{"formula": "6-layer stack of BN in Ab Ca Ab Ca Ab Bc stacking", "case": "atomic planes listed from the bottom, A/B/C for anions and a/b/c for cations", "xc": "r2SCAN+rVV10", "remark": "not checked against measurements", "projected weight of the highest-energy valence band state on layer 6 from the bottom [%]": 0.00, "CBM energy at the M point referenced to the top-surface vacuum level [eV]": -1.036, "contribution of layer 1 from the bottom to the conduction band minimum [%]": 0.00, "contribution of layer 2 from the bottom to the conduction band minimum [%]": 1, "contribution of layer 3 from the bottom to the conduction band minimum [%]": 10, "contribution of layer 4 from the bottom to the conduction band minimum [%]": 22}